Simulation summary

LaMg2 (P63/mmc), on the lattice of CaMg2; r²SCAN+D3(BJ); density of electronic states g(E) within roughly 0.4 eV on either side of the Fermi level 0.954 states/eV per atom
Ta2NbC3 (P3), on the lattice of Ta2NbN3; DFT (PBEsol); density of electronic states g(E) within roughly 0.4 eV on either side of the Fermi level 0.557 states/eV per atom
TaNbW$_{2}$O$_{8}$ (Pm, No. 6), +3% uniaxial strain along [001], other dimensions held; DFT (PBEsol); density of electronic states g(E) within roughly 0.4 eV on either side of the Fermi level 0.398 states/eV per atom; energy difference ΔE with respect to the unstrained lattice 12.48 meV atom⁻¹; σ$_{uniaxial}$ (tensile > 0) 11.71 GPa
alpha-AgF$_{2}$, -3% uniaxial strain along [100]; rVV10; density of electronic states g(E) within roughly 0.4 eV on either side of the Fermi level 0.559 states/eV per atom
IrNi$_{3}$Si$_{8}$ (R$\bar{3}$m, No. 166), +1.2% biaxial strain in the (0001) plane; DFT (PBE); density of electronic states g(E) within roughly 0.4 eV on either side of the Fermi level 0.271 states/eV per atom; energy difference ΔE with respect to the unstrained lattice 3.423 meV atom⁻¹; average of the two in-plane principal stresses (tension taken as positive) 3.385 GPa
KMnH3 (Pm-3m), spins ferromagnetic; r2SCAN meta-GGA (remark: doubtful); density of electronic states g(E) within roughly 0.4 eV on either side of the Fermi level 0.217 states/eV per atom; spin polarisation of the electronic states near the Fermi level -51.45 %
CsTe2O6 (Fd-3m); DFT (PBE); density of electronic states g(E) within roughly 0.4 eV on either side of the Fermi level 0.074 states/eV per atom
ReMoSe$_{4}$ (Pmma, No. 51), at 2 GPa; r²SCAN+rVV10; density of electronic states g(E) within roughly 0.4 eV on either side of the Fermi level 0.379 states/eV per atom
Li$_{4}$MnCo$_{3}$O$_{8}$ (R$\bar{3}$m, No. 166); DFT (PBE) (remark: doubtful: the average over energy may be far from the value at the Fermi level itself, and can even change the other way); density of electronic states g(E) within roughly 0.4 eV on either side of the Fermi level 0.266 states/eV per atom; spin polarisation of the electronic states near the Fermi level -74.03 %
Hf6CN5 (P-3m1), -1% uniaxial strain along [1-100]; r2SCAN meta-GGA; density of electronic states g(E) within roughly 0.4 eV on either side of the Fermi level 0.263 states/eV per atom; energy difference ΔE with respect to the unstrained lattice 1.512 meV atom⁻¹; σ$_{uniaxial}$ (tensile > 0) -4.096 GPa
Cd$_{4}$CuGaO$_{6}$ (P2/m, No. 10); DFT (PBEsol) (remark: doubtful); density of electronic states g(E) within roughly 0.4 eV on either side of the Fermi level 0.141 states/eV per atom
TiP (P$\bar{6}$m2, No. 187); r2SCAN meta-GGA; density of electronic states g(E) within roughly 0.4 eV on either side of the Fermi level 0.434 states/eV per atom; spin polarisation of the electronic states near the Fermi level 8.81 %; highest spin magnetic moment among all atomic sites 0.607 μB
fcc Ni; PW91 (remark: doubtful: the average over energy may be far from the value at the Fermi level itself, and can even change the other way); density of electronic states g(E) within roughly 0.4 eV on either side of the Fermi level 2.160 states/eV per atom
Pd$_{8}$Ge$_{3}$Si (Pmm2, No. 25), on the lattice of Ni8Ge3Si; r2SCAN meta-GGA; density of electronic states g(E) within roughly 0.4 eV on either side of the Fermi level 0.305 states/eV per atom
TaMo$_{3}$S$_{6}$Se$_{2}$ (Pm, No. 6), +1% biaxial strain in the (001) plane; DFT (PBEsol) (remark: doubtful); density of electronic states g(E) within roughly 0.4 eV on either side of the Fermi level 0.248 states/eV per atom
GeSi5C5Sn (P3m1), +1% biaxial strain in the (0001) plane; DFT (PBE); density of electronic states g(E) within roughly 0.4 eV on either side of the Fermi level 0.114 states/eV per atom; energy difference ΔE with respect to the unstrained lattice 2.186 meV atom⁻¹; average of the two in-plane principal stresses (tension taken as positive) 2.793 GPa
orthorhombic MnNiGe, +3.6% uniaxial strain along [010]; optB88-vdW; density of electronic states g(E) within roughly 0.4 eV on either side of the Fermi level 0.567 states/eV per atom; spin polarisation of the electronic states near the Fermi level -35.20 %; highest spin magnetic moment among all atomic sites 2.969 μB
MnFeP2 (Pmn21); AM05; density of electronic states g(E) within roughly 0.4 eV on either side of the Fermi level 0.728 states/eV per atom; spin polarisation of the electronic states near the Fermi level -25.54 %; highest spin magnetic moment among all atomic sites 0.672 μB
monoclinic Nb$_{6}$C$_{5}$, -2.4% biaxial strain in the (001) plane; DFT (PBEsol); density of electronic states g(E) within roughly 0.4 eV on either side of the Fermi level 0.328 states/eV per atom; energy difference ΔE with respect to the unstrained lattice 23.78 meV atom⁻¹; average of the two in-plane principal stresses (tension taken as positive) -13.31 GPa
TiTaSi$_{4}$ (C2/m, No. 12), +1% biaxial strain in the (001) plane, other dimensions held; DFT (PBE); density of electronic states g(E) within roughly 0.4 eV on either side of the Fermi level 0.417 states/eV per atom
CoNiSi$_{4}$ (R$\bar{3}$m, No. 166), +1% biaxial strain in the (10-10) plane; DFT (PBEsol); density of electronic states g(E) within roughly 0.4 eV on either side of the Fermi level 0.210 states/eV per atom; energy difference ΔE with respect to the unstrained lattice 2.453 meV atom⁻¹; average of the two in-plane principal stresses (tension taken as positive) 3.120 GPa
YRu4Al8 (I4/mmm); DFT (PBE); density of electronic states g(E) within roughly 0.4 eV on either side of the Fermi level 0.711 states/eV per atom
Ti$_{8}$Si$_{5}$Ge$_{3}$ (Pm, No. 6); DFT (PBE); density of electronic states g(E) within roughly 0.4 eV on either side of the Fermi level 0.721 states/eV per atom
Fe$_{5}$Si$_{3}$ (P6$_{3}$/mcm, No. 193), +2% biaxial strain in the (0001) plane; r²SCAN+rVV10; density of electronic states g(E) within roughly 0.4 eV on either side of the Fermi level 0.700 states/eV per atom; spin polarisation of the electronic states near the Fermi level -60.84 %; highest spin magnetic moment among all atomic sites 2.323 μB [experiment: unstrained Fe5Si3 (D8_8 (Mn5Si3 type), P63/mcm): ordered moment = 1.55 μB (for Fe, 0 K, 6g site)]